Simulation summary

Task: estimate the r2SCAN result for Hf2ZrSn (space group Cmcm).
Answer: absorptive part ε2 of the interband dielectric function averaged from 800 to 2500 nm 35

Q: What does r²SCAN+rVV10 give for LaSnOTe₂ (space group P4/nmm, no. 129)?
A: The absorptive part ε2 of the interband dielectric function averaged from 800 to 2500 nm is 3.5.

Task: estimate the r2SCAN result for Ti₄Ru₃Cu (space group Pmmm, no. 47).
Answer: absorptive part ε2 of the interband dielectric function averaged from 800 to 2500 nm 29

Task: estimate the r2SCAN result for Sc₃AgGa₅ (space group P6̄2m, no. 189).
Answer: absorptive part ε2 of the interband dielectric function averaged from 800 to 2500 nm 24

Q: What does r2SCAN give for Tb₅Ge₃B (space group P6₃/mcm, no. 193)?
A: The absorptive part ε2 of the interband dielectric function averaged from 800 to 2500 nm is 24.

Task: estimate the r2SCAN result for Ti2PtCu3 (space group Fddd).
Answer: absorptive part ε2 of the interband dielectric function averaged from 800 to 2500 nm 46

Q: What does r2SCAN give for Fe₆Co (space group R3̄, no. 148)?
A: The absorptive part ε2 of the interband dielectric function averaged from 800 to 2500 nm is 21.

Task: estimate the r2SCAN result for IrInGa2 (space group Cmcm).
Answer: absorptive part ε2 of the interband dielectric function averaged from 800 to 2500 nm 31